Calculated properties

orthorhombic GeTaS3 (No. 62) was studied in r2SCAN+rVV10, where its density equals 5.05 g/cm³.

orthorhombic TiCu5 (No. 65) was studied in r²SCAN, where its field gradient Vzz (Ti) equals 1.89 ×10²¹ V/m², its field gradient's asymmetry (Ti) equals 0.03, its quadrupole coupling size (Ti) equals 11.3 MHz and its highest NQR line (Ti) equals 2.42 MHz.

Within HSE06, orthorhombic Na2LiGaBr4 (No. 74) is found to have a calculated least direct gap of 3.91 eV and a calculated band gap with spin-orbit coupling of 3.81 eV.

monoclinic PuMoO6 (No. 14) was studied in r2SCAN+U, where its nearest neighbours (Pu–O) equals 1.73 Å and its nearest neighbours (Mo–O) equals 1.76 Å.